First-principles data

According to DFT-PBE, WMoO6 [Cmm2] (at 9 GPa) has a unit-cell parameter a of 10.62 Å, a b of 10.65 Å, a c lattice constant of 3.850 Å, a density of 5.732 g/cm3, an avg. NN distance r$_{NN}$ of 1.779 Å and a shortest Mo–neighbor distance in the first coordination shell of 1.733 Å. At the DFT-PBEsol level, Fe$_3$PtNi$_8$ intermetallic [Pmmm, no. 47] (+1.5% biaxial strain in the (100) plane) shows a unit-cell parameter a of 3.478 Å, a b of 3.595 Å, a c lattice constant of 10.74 Å, a density of 10.29 g/cm3, an avg. NN distance r$_{NN}$ of 2.468 Å and a shortest Ni–neighbor distance in the first coordination shell of 2.461 Å.